Simulation summary

Task: estimate the r2SCAN on r2SCAN+rVV10 geometries result for a freestanding (101)-oriented HfO₂ thin film 12 cation layers thick, cut from the ferroelectric orthorhombic Pca2_1 phase (c-axis polarization, 36 Å² cell, 3 H₂O added to each surface, 1 H⁺ relocated from the positively poled to the negatively poled surface) (remark: not checked against measurements).
Answer: surface energy (mean of both faces, relative to the crystal and free H2O at 0 K) -0.15 J/m², energy relative to the bulk monoclinic (P21/c) phase and free H2O at 0 K 33.7 meV per cation, energy of the crystal that it was cut from relative to the bulk monoclinic (P21/c) phase 61.7 meV per cation and energy change from the bare film (per cell, taking up H2O, negative if favorable) -10.817 eV

Task: estimate the ωB97M-V//ωB97X-D3(BJ) result for the gas-phase reaction Al(CH3CH(CH3)O)(CH3)2 + SiF(OH)(OSiH3)2 → Al(OSiF(OSiH3)2)(CH3)2 + CH3CH(CH3)OH (second reactant: a molecular model of a silanol beside a fluoride; surface modeled: silica) (remark: not checked against measurements; the pair has a much lower bound form, so the molecule may stay on the site instead; the new group bends back onto the metal, which a surface may not allow).
Answer: reaction enthalpy at 298 K -32.6 kJ/mol, Gibbs energy of reaction at 100 °C and 1 bar -17.7 kJ/mol, Gibbs energy of reaction at 200 °C and 1 bar -14.7 kJ/mol, Gibbs energy of reaction at 300 °C and 1 bar -11.9 kJ/mol and Gibbs energy of reaction at 400 °C and 1 bar -9.1 kJ/mol

Q: What does ωB97M-V/SMD//B3LYP-D4 give for the aqueous cleavage of the B-O bond of [B(OH)F2-OSiH3]⁻ (a cluster model of borosilicate glass) by HF (dissociative route in 1 M etchant with 3 extra explicit solvent waters) (remark: this method missed its lab check)?
A: The electronic energy of the reactant complex relative to the separated reactants is -39.6 kJ/mol, the electronic energy of the first transition state relative to the separated reactants (B-O breaks and H transfer) is 17.1 kJ/mol, the electronic energy of the intermediate relative to the separated reactants (with the bond broken and nothing in its place) is 16.2 kJ/mol and the electronic energy of the product complex relative to the separated reactants is -55.9 kJ/mol.

Task: estimate the PBE0-D3(BJ) result for gaseous WOCl4(py) (py: pyridine).
Answer: dipole moment 6.48 D, HOMO energy -8.42 eV, theoretical HOMO-LUMO gap 4.15 eV, zero-point energy 263.5 kJ/mol, standard entropy at 298 K 493 J/(mol K) and harmonic wavenumber of the strongest infrared band 363 cm-1

Task: estimate the HSE06 on r2SCAN geometries result for an In atom (neighbours O at 2.15, 2.17, 2.18, 2.21, 2.23 and 2.24 Å; nearest metal Zn at 3.07 Å; 6.02 Å from the defect) at an O vacancy holding one H (charge 0; as H on metal; the missing O was bonded to 2 In, 1 Ga and 1 Zn; nearest metals Ga at 2.1 Å, In at 2.2 Å, Zn at 2.3 Å, In at 2.3 Å and Zn at 3.3 Å) in non-crystalline InGaZnO₄ (remark: a learned potential made the glass; the structure isn't a minimum in HSE06; it may ionize in a larger cell; this form is never the stable one in HSE06).
Answer: net s spin on the atom (in its PAW sphere) 0.003 electrons, net p spin on the atom (in its PAW sphere) 0.001 electrons and net d spin on the atom (in its PAW sphere) 0.000 electrons

Task: estimate the r2SCAN+rVV10 result for wurtzite AlN with 8.33% Ca and 8.33% Zr on the cation sublattice ((0001) monodomain film, in-plane biaxial strain -2%, a single quasi-random Al₄₀Ca₄Zr₄N₄₈ configuration) (remark: not checked against measurements).
Answer: elastic constant C11 351 GPa, elastic constant C12 159 GPa, elastic constant C13 122 GPa, elastic constant C33 336 GPa and elastic constant C44 88 GPa

Task: estimate the PBEsol result for interstitial O at the Σ3 (112)[1-10] symmetric tilt grain boundary in fluorite CoSi2 (one solute atom per 1.04 nm²) (remark: not checked against measurements; the fracture surfaces are metastable).
Answer: Rice-Wang change in the work of separation per solute atom (negative if embrittling) (solute left where the cleavage finds it) -0.93 eV

Task: estimate the r2SCAN result for a Zn atom (bonded to 4 O; 3.62 Å from the defect) at an O vacancy (charge +2; the missing O was bonded to 3 In and 1 Zn; nearest metals In at 2.4 Å, In at 2.5 Å, In at 2.6 Å, Zn at 2.8 Å and In at 3.5 Å) in amorphous 3:1:2 indium-gallium-zinc oxide (remark: not checked against measurements; a learned potential made the glass; without the cell's charged background, about 0.2 eV higher per unit of positive charge; with the core hole its sign may differ).
Answer: initial-state Zn 1s binding-energy shift (relative to its element's mean in the defect-free film) 0.07 eV and initial-state Zn 1s binding-energy shift (relative to the same atom without the defect) -0.01 eV

Task: estimate the LDA result for polar orthorhombic ZrO₂ (space group 29) with cation-site Mg at 3.12% and compensating O vacancies on 1.56% of the O sublattice (single-domain (001) epitaxial film at -3% in-plane biaxial strain, single Zr₃₁MgO₆₃ SQS, 1 ∥ long axis, 3 ∥ polarization defined relative to the fluorite phase) (remark: not checked against measurements).
Answer: elastic constant C11 444 GPa, elastic constant C22 383 GPa, elastic constant C33 428 GPa, elastic constant C23 167 GPa, elastic constant C13 155 GPa and elastic constant C12 234 GPa

Task: estimate the RPBE//r2SCAN+rVV10 result for the reaction O(surface) + 2 HF(g) → 2 F(surface) + H2O(g) on MgO(100) from a bare start, with 2.8 O per nm² substituted, each by 2 F (lateral cell area of 1.41 nm²) (remark: not checked against measurements; a rebuilt layer, which a real surface needn't reach).
Answer: mean reaction energy (from zero up to this coverage) -1.83 eV and mean reaction energy (from 0.7 per nm² up to this coverage) -2.05 eV

Task: estimate the PBE0-D3(BJ) on r2SCAN+rVV10 geometries result for the reaction Si-N + HCl → Si-Cl + H-N of one molecule with one Si-N bond in amorphous Si₄₀O₄₀N₁₈C₁₀H₁₄ cell representing SiOCN with 11 at.% H (typical-bond average, N = 3) (remark: barely checked against measurements; the glass is a bond-switching model; probably about 0.2 eV too low, to judge by coupled cluster on molecules; many such bonds gave no path; at some sites the attacked bond doesn't fully break).
Answer: transition-state energy (relative to the free gas and the empty glass) 1.46 eV and activation barrier (from the molecule's lowest state beside the bond) 1.47 eV

Q: What does rev-vdW-DF2 give for SiO/NbSi₂(101̄2) (Si-terminated)?
A: The shortest bond from adsorbate O to surface Si is 1.74 Å, the shortest bond from adsorbate O to surface Nb is 2.23 Å, the shortest bond from adsorbate Si to surface Si is 2.58 Å, the shortest bond from adsorbate Si to surface Nb is 2.76 Å and the O-Si bond length within the adsorbate is 1.78 Å.

Task: estimate the r2SCAN+rVV10 result for a surface Si atom (bonded to H and 2 Si, and to C of the adsorbate; 1.4 Å below the adsorbate-free surface's top heavy atom) beside reacted MeCHO (inserted into a surface Si-Si bond) on OH/H-terminated Si(100)-(2×1) (one of each per dimer, all OH on the same side of the dimer row) (adsorbed at a surface density of 0.85 × 10¹⁴ per cm²) (remark: other products may be lower).
Answer: bond length Si-H 1.50 Å, shortest bond length Si-Si 2.34 Å, longest bond length Si-Si 2.36 Å and bond length Si-C (to the adsorbate) 1.93 Å

Task: estimate the rev-vdW-DF2 result for an ordered monolayer of the thiol C12H26S (R-SH → RS* + H*, R = dodecyl, H* on a surface anion) on bare GaN(10-10) (3.04 molecules per nm², 1 per cell) (remark: this kind of calculation missed its lab check).
Answer: monolayer thickness (from the uncoated surface's top atom to the molecules', not counting H) 10.0 Å

Q: What does r2SCAN+rVV10 give for a surface Ru atom (bonded to 6 Al and 4 Ru, and to N of the adsorbate; 0.1 Å above the adsorbate-free surface's top heavy atom; one of 2 alike) beside intact adsorbed N2H4 on clean RuAl(110) slab (adsorbed at a surface density of 1.00 × 10¹⁴ per cm²)?
A: The shortest bond length Ru-Al is 2.58 Å, the longest bond length Ru-Al is 2.69 Å, the shortest bond length Ru-Ru is 2.86 Å, the longest bond length Ru-Ru is 3.05 Å and the bond length Ru-N (to the adsorbate) is 2.21 Å.

Task: estimate the PBEsol on r2SCAN+rVV10 geometries result for Y/Al co-doped SrTiO₃ perovskite (2 Y replacing Sr and 2 Al replacing Ti per 8 f.u.) (one special quasirandom structure, stress-free, space group P1, pseudo-cubic axes ordered a ≤ b ≤ c) (remark: not checked against measurements).
Answer: mean Born effective charge of O along a -2.90 e, mean Born effective charge of O along b -2.87 e and mean Born effective charge of O along c -2.87 e

Q: What does rev-vdW-DF2 give for the reaction MoH2Cp2* → MoH2(Cp)* + (Cp)* on Mo(110) precovered with 1.7 (Cp) per nm² (simulation cell of 1.75 nm² in the surface plane) (remark: this method missed its lab check on clean surfaces' barriers; the barrier may be far too high, as the path may not begin at the reactant's lowest pose)?
A: The activation barrier from the adsorbed reactant is 1.02 eV and the energy of the transition state relative to the gas-phase reactant is -3.13 eV.

Q: What does r2SCAN give for wurtzite AlN with 4.17% B and 4.17% Lu on the cation sublattice (zero pressure, one Al₄₄B₂Lu₂N₄₈ SQS, single-domain state) (remark: not checked against measurements)?
A: The piezoelectric constant e33 is 1.47 C/m², the piezoelectric constant e31 is -0.55 C/m², the piezoelectric constant e15 is -0.27 C/m² and the piezoelectric constant e31,f of a clamped film is -1.00 C/m².

Q: What does DD-r2SCAN give for substitutional fluorine on the oxygen site in α-Al₂O₃ (R3̄c) (lowest-energy configuration for each charge state) (remark: not checked against measurements)?
A: The relaxation volume (charge -1, Fermi level at the valence band top) is 7.2 Å³, the relaxation volume (charge -1, Fermi level at the conduction band bottom) is -0.8 Å³, the slope of the formation energy with tensile biaxial strain in the (001) plane (charge -1, Fermi level at the valence band top) is -339 meV/%, the slope of the formation energy with tensile strain under uniaxial stress along [100] (charge -1, Fermi level at the valence band top, minimum over orientations) is -178 meV/% and the slope of the formation energy with tensile strain under uniaxial stress along [100] (charge -1, Fermi level at the valence band top, maximum over orientations) is -65 meV/%.

Q: What does ωB97M-V//ωB97X-D3(BJ) give for the OH⁻ + Be DEA channel of gaseous Be(OH) (remark: not checked against measurements)?
A: The thermochemical threshold energy at 0 K is 2.75 eV.

Task: estimate the HSE06 result for interstitial H in amorphous In-Ga-Zn oxide (In:Ga:Zn = 3:1:1) (168-atom sample no. 4, Fermi level at the conduction band minimum, against ½H2) (remark: a learned potential made the glass; not checked against measurements; includes a lasting rearrangement of the glass).
Answer: formation energy at the most stable site (charge -1, as a hydroxyl beside two trapped electrons) 0.71 eV

Q: What does ωB97M-V//ωB97X-D3(BJ) give for the gas-phase dissociation SiH3(iPr-amd)⁺ (rearranged) → SiH2(iPr-amd) + H⁺ (iPr-amd: N,N'-diisopropylacetamidinato) (remark: not checked against measurements)?
A: The dissociation energy at 0 K is 10.04 eV.

Task: estimate the DD-RSH-CAM result for Y on Hf's site in HfZrO4 (Cmmm) (remark: a lower state may be missing; this method missed its lab check on levels).
Answer: zero phonon line (electron capture at charge 0) 5.11 eV, relaxation energy (electron capture at charge 0) 1.63 eV, mean phonon energy (electron capture at charge 0) 49 meV, lower bound on the Huang Rhys factor (electron capture at charge 0) 33.0, classical barrier to nonradiative capture (electron capture at charge 0) 1.87 eV and emission peak if radiative (electron capture at charge 0) 3.48 eV

Q: What does r2SCAN+rVV10 give for NMe3 adsorbed on bare NiSi(010), in the setting Pnma, whose b is the shortest axis (coverage 0.89 per nm², intact) (remark: not checked against measurements; the thin slab distorts)?
A: The adsorption energy (negative if bound) is -1.50 eV.

Q: What does a collision-limit estimate on PBE0-D3(BJ) give for the gas-phase reaction LaCl3(CO) → LaCl3 + CO (remark: not checked against measurements)?
A: The log10 of an upper bound on the high-pressure rate constant in s⁻¹ (200 °C) is 12.0 and the log10 of an upper bound on the high-pressure rate constant in s⁻¹ (300 °C) is 12.9.

Q: What does HSE06 on r2SCAN+rVV10 geometries give for wurtzite AlN with Ca on 12.5% of the cation sites and Ge on 12.5% of the cation sites (stress-free, one quasi-random Al36Ca6Ge6N48 cell, uniform polarization reversal through the layered hexagonal structure)?
A: The theoretical band gap (at the transition state) is 2.97 eV.

Q: What does PBEsol give for vacancy-compensated Sm-doped Hf₀.₅Zr₀.₅O₂ (monoclinic, P21/c) with 12.5% Sm on cation sites and 3.12% vacancies on O sites (σ = 0, single SQS configuration, Hf₁₄Zr₁₄Sm₄O₆₂) (remark: not checked against measurements)?
A: The shortest edge of the pseudocubic cell is 5.171 Å, the middle edge of the pseudocubic cell is 5.228 Å and the longest edge of the pseudocubic cell is 5.320 Å.

Task: estimate the HSE06 ΔSCF on r2SCAN+rVV10 geometries result for a Si atom (in H3OSi; bonded to 2 H and O, and to O of the surface) of the adsorbed product of the step O-SiH2I* + H2O → O-SiH2(OH)* + HI (earlier: SiH2I2 binds at O-H and loses I as HI) on a-SiO₂ (4.1 OH/nm²) (adsorbed at a surface density of 0.69 × 10¹⁴ per cm²) (remark: its lab check passed, but had no case like this; one small patch, and a learned potential made the glass; the surface is metastable, as it has a lower form; the product may have lower forms).
Answer: core-level Si 2p3/2 binding energy (from the vacuum level of the adsorbate-free surface, calibrated to one measured line) 107.93 eV and core-level Si 2p3/2 binding-energy shift (relative to the substrate's own line) -0.98 eV

Task: estimate the rev-vdW-DF2 result for Al(CH₃) adsorbed on IrAl(110) exposing both Al and Ir atoms.
Answer: net Bader charge on the adsorbate 1.24 e, work function change on adsorption (one adsorbate per 1.02 nm²) -0.35 eV and highest harmonic wavenumber of the adsorbate 3021 cm-1

Q: What does optB88-vdW//rev-vdW-DF2 give for CHNC(CH₃)NC* on Ir(111) (remark: the same calculation in rev-vdW-DF2 missed its lab check)?
A: The formation energy (against CH4(g), NH3(g) and H2(g)) is 4.34 eV.

Q: What does CCSD(T)//ωB97X-D3(BJ) give for gas-phase negative ion formation via e⁻ + WSF₃ → WSF₂⁻ + F (remark: not checked against measurements; some of this molecule's thresholds have a large triples correction)?
A: The thermochemical threshold energy at 0 K is 3.11 eV.

Task: estimate the harmonic transition-state theory on optB88-vdW//rev-vdW-DF2 result for the surface reaction cyclo[CH(SiH)CHCHCHCH]* → cyclo[CH(Si)CHCHCHCH]* + H* on a C54-TiSi₂(111) surface terminated by Si (remark: the same calculation in rev-vdW-DF2 missed its lab check on barriers).
Answer: log10 of the forward rate constant in s⁻¹ (200 °C) 7.5, log10 of the forward rate constant in s⁻¹ (300 °C) 8.5, log10 of the forward rate constant in s⁻¹ (400 °C) 9.1 and log10 of the backward rate constant in s⁻¹ (300 °C, per site at unit coverages) 11.2